| crystal | symmetry | system | method | remark | result |
|---|---|---|---|---|---|
| [RuO(O2)(OH)3]⁻(aq) | - | trigonal bipyramidal, triplet, ligand bound by 1 O; ligand, in any protonation state: peroxide | B3LYP-D4/C-PCM with no outer waters | a ligand is largely a radical, so the oxidation state is only formal | Ru-O(ligand) coordination bond length 2.113 Å; Ru–O_oxo distance 1.696 Å; smallest Ru–O bond length to a hydroxido ligand 1.874 Å; maximum Ru–O bond length to a hydroxide ligand 1.978 Å |
| gaseous In(NMe2) | - | name: (dimethylamido)indium | binary-encounter-Bethe (BEB) theory on Hartree-Fock orbitals with an ωB97M-V threshold | not checked against measurements | k_ion (Maxwellian electrons, kBT = 2 eV) 1.1e-15 m³/s; k_ion (Maxwellian electrons, kBT = 3 eV) 5.8e-15 m³/s; k_ion (Maxwellian electrons, kBT = 5 eV) 2.6e-14 m³/s; k_ion (Maxwellian electrons, kBT = 10 eV) 1.1e-13 m³/s |
| hydroxylated monoclinic HfO2(-111) surface with terminal and bridging OH densities of 2.3 and 2.3 nm⁻², respectively | - | reaction O-H* + Hf(MeCp)2Me(OMe) → O-Hf(MeCp)2(OMe)* + CH4 (first ligand exchange), A = 1.31 nm² per surface cell | ωB97M-V//r2SCAN+rVV10 | not checked against measurements | pre-reaction adsorption energy, negative when bound -1.67 eV; E_rxn at the most stable site found (separated products vs. separated reactants) -3.52 eV |
| amorphous indium gallium zinc oxide (In:Ga:Zn = 3:2:1 in atomic ratio) with interstitial oxygen | - | at a site where it rests at charge 0 as a peroxide ion, with O bonded to In at 2.11 Å, In at 2.34 Å, In at 2.56 Å, and O bonded to In at 2.17 Å, In at 2.26 Å, In at 2.31 Å | r2SCAN | a learned potential made the glass; not checked against measurements, and a related check on crystals missed; a single hole may be bound too weakly; one site in one model; includes a lasting rearrangement of the glass | Ec − ε(0/-) 0.71 eV; Ec − ε(-/2-) 0.97 eV; ε(0/-) − Ev 0.74 eV; ε(-/2-) − Ev 0.48 eV |
| reaction Be(OH)2(g) → Be(OH)(g) + OH(g) | - | - | CCSD(T)//ωB97X-D3(BJ) | not checked against measurements | bond dissociation energy at 0 K 5.98 eV |
| rutile TiO2 | - | (110) film clamped to the lattice of MoO2, space group Imma, the ideal rutile cell's axes a ≤ b | PBEsol on r2SCAN+rVV10 geometries | not checked against measurements | average Born effective charge of Ti along the a axis 5.41 e; average Born effective charge of Ti along the b axis 5.41 e; average c-axis Born charge of titanium 7.34 e; average Born effective charge of O along the a axis -2.70 e; average Born effective charge of O along the b axis -2.70 e; average c-axis Born charge of oxygen -3.67 e |
| (CH3)2NNH2 adsorbed on the W (110) facet | - | - | rev-vdW-DF2 | this method missed its lab check on binding energies | ΔG_ads (harmonic approximation, 200 °C, 10 Pa) -0.49 eV; ΔG_ads (harmonic approximation, 300 °C, 10 Pa) -0.21 eV; ΔG_ads (harmonic approximation, 400 °C, 10 Pa) 0.06 eV |
| orthorhombic Sb2Se3 | - | Er_Sb, Wyckoff 4c, CN = 6 (Se), d_avg = 2.95 Å | DD-RSH-CAM | - | closest erbium–selenium distance, charge state +2 2.85 Å; distance of the Er atom from the lattice site, charge +2 0.71 Å; closest erbium–selenium distance, charge state 0 2.86 Å; distance of the Er atom from the lattice site, charge 0 0.37 Å; closest erbium–selenium distance, charge state -2 2.82 Å; distance of the Er atom from the lattice site, charge -2 0.35 Å |
| Ti5Si3 as a non-crystalline solid | - | liquid-quenched, without atomic vibrations | LDA + Kubo-Greenwood on PBEsol geometries | the same calculation in r2SCAN missed its lab check on glasses; a learned potential made the glass | residual electrical resistivity 196 μΩ cm |
| IrF adsorbed on Ir(211) precovered with 11.0 O per nm² | - | 1.09 nm² cell | r2SCAN+rVV10//rev-vdW-DF2 | the same calculation in rev-vdW-DF2 missed its lab check on clean surfaces; the layer rearranges into a higher form than its reference, and a lower one may exist; the search may have missed a lower arrangement of the layer | ΔEf (vs. Ir(s), HF(g), H2(g)) 1.75 eV; adsorption energy penalty vs. the clean surface (positive = weaker binding) 2.10 eV |
| PH3 neutral loss (HfF4(PH3)⁻ → HfF4⁻, gas phase) | - | - | ωB97M-V//ωB97X-D3(BJ) | not checked against measurements | 0 K dissociation energy 0.16 eV |
| reaction [RuO3(OH)(H2O)](aq) ⇌ [RuO4]⁻(aq) + H2O + H⁺(aq) | - | - | PBE0-D3(BJ)/SMD//B3LYP-D4 with 12 explicit outer waters | the same calculation in ωB97M-V/SMD missed its lab check; the method's mean absolute error on like measurements is 2.2 log units; spin-contaminated | acid dissociation exponent at 25 °C -2.4 |
| cubic Si | No. 227 | 1/2[1-10](111) slip, shuffle-type slip, 2×10²⁰ e⁻/cm³ of free carriers | PBEsol on r2SCAN geometries | not checked against measurements | γus (normal and lateral relaxation) 1360 mJ/m² |
| one Mn adatom on free-standing graphene with an isolated C vacancy at a biaxial tensile strain of 6% | - | - | rev-vdW-DF2 on r2SCAN+rVV10 geometries | not checked against measurements; leaving the opening costs more | energy barrier for passing through the monolayer from the landing site 0.86 eV |
| aqueous cleavage of the Si-O bond of Si(CH3)3-OSi(OH)3 (a cluster model of a silylated oxide or low-k film) by water (helped by HF) | - | adduct-free direct pathway, 1 M etchant, 3 added explicit waters | PBE0-D3(BJ)/SMD//B3LYP-D4 | this method missed its lab check; the change with temperature is unreliable | log10 of the Eyring rate constant per bond (s⁻¹) at 80 °C and 1 M etchant -5.0 |
| cubic Ba | No. 225 | after r2SCAN structural relaxation | LAK | the lattice has imaginary phonons at 295 K in one or more functionals | Sharvin conductance per unit area through the (001) plane 0.102 ×10¹⁵ S/m²; Sharvin conductance per unit area through the (110) plane 0.0995 ×10¹⁵ S/m²; Sharvin conductance per unit area through the (111) plane 0.0943 ×10¹⁵ S/m² |
| thermal ALD of NiSi2 on Si-terminated NiSi2(111) from NiCp(NO), then SiCl4, then H2 | - | doses: 10 Pa for 2 s then 100 Pa for 10 s then 100 Pa for 10 s, with 5 s purges | a mean-field microkinetic model on RPBE//rev-vdW-DF2 (worse than guessing on published processes) | this model missed its lab check; growth from the precursor alone may be false; the model has no sink for the precursor's carbon, so any that stays limits growth; some by-products' volatility is assumed; saturation is unsure, as dense layers rebuild the surface; no growth of NiSi2, with solid SiO2 favoured; that may be false, as this functional puts deposition too far uphill; not yet steady | net Ni gain per ALD cycle at a substrate temperature of 400 °C 0.00 atoms/nm²; net Si gain per ALD cycle at a substrate temperature of 400 °C 0.00 atoms/nm² |
| gas-phase dissociative electron attachment e⁻ + AsCl2(OEt) → AsCl2⁻ + OEt | - | - | ωB97M-V//ωB97X-D3(BJ) | not checked against measurements; a ground state's spin is unsure; a structure keeps a stray imaginary mode | 0 K thermochemical threshold energy 1.36 eV |
| bare Cu(111) | - | reaction HfCp(NMe2)3 → Hf(C5H5)(NMe2)2* + NMe2* (HfCp(NMe2)3 = (cyclopentadienyl)tris(dimethylamido)hafnium) at a full inhibitor layer of CF3COOH (bound by CF3COOH → C2O2F3* + ½ H2; 6.1 per nm²), less one molecule per cell,, 1.48 nm² cell | rev-vdW-DF2//r2SCAN+rVV10 | not checked against measurements; a surface atom is drawn up, over an unknown barrier; from a constrained structure, not a true saddle; the inhibitors move aside, over an unknown barrier | ETS relative to the separated reactants 0.80 eV; ΔE‡ shift of the TS level by the inhibitor (inhibited − uninhibited, best site on each) 1.00 eV |
| CH2NCH2* on Al/Co-terminated CoAl(110) | - | - | rev-vdW-DF2 | - | closest C(ads)–Co(surf) contact 1.99 Å; closest N(ads)–Al(surf) contact 1.97 Å; closest N(ads)–Co(surf) contact 2.09 Å; longest carbon-hydrogen bond length in the adsorbate 1.10 Å; longest carbon-nitrogen bond length in the adsorbate 1.44 Å |
| •O≡Hf3 center near the interface of a-HfO2 with single-layer MoS2 | - | d_int = 1.5 Å (in a-HfO2, from interface #2) | HSE06+D3(BJ) | one site in one model; the defect moves or rebonds away from this site | total spin magnetic moment (q = +1) 0.00 Bohr magnetons; shortest bond distance from the O atom, to a neighboring O, charge state +1 1.463 Å; partial charge of the oxygen atom from intrinsic atomic orbitals, charge state +1 -0.45 e |
| tetragonal Au2Ga2Sr | No. 129 | after r2SCAN structural relaxation | LAK + Boltzmann transport with a constant mean free path | not checked against measurements | three-axis average of the transverse orbital MR at a field-mean free path product of 100 T nm 2.4 %; three-axis average of the transverse orbital MR at a field-mean free path product of 1000 T nm 71 %; orbital magnetoresistance with field parallel to current (average of three axes, B times mean free path = 100 T nm) 0.95 %; orbital magnetoresistance with field parallel to current (average of three axes, B times mean free path = 1000 T nm) 14 % |
| gaseous RuOCl4 | - | name: tetrachlorooxoruthenium | ωB97X-D3(BJ) | - | zero-point energy EZP 0.263 eV; smallest harmonic wavenumber 66 cm-1; harmonic wavenumber of the highest-frequency mode 1156 cm-1 |
| 4L-WS2 in the AbA-BcB-CbC-BaB configuration | - | registry given bottom first, anions in caps | LDA | not checked against measurements | calculated energy gap 0.99 eV |